DFT results

## In3P2As (P3m1), +1.5% biaxial strain parallel to (0001), zero out-of-plane strain
DFT (LDA) results
min. optical phonon freq. at Γ (imag. as negative): 43.43 cm-1

## AlB2-type TaB2, (0001) biaxial strain, ε = +0.75%
DFT (PBE) results
min. optical phonon freq. at Γ (imag. as negative): 393.3 cm-1

## wurtzite AlSb (P63mc), +1.5% shear strain between [11-20] and [0001]
DFT (PBE) results
min. optical phonon freq. at Γ (imag. as negative): 47.28 cm-1

## TaTe2, two-dimensional crystal
DFT (LDA) results
min. optical phonon freq. at Γ (imag. as negative): 95.15 cm-1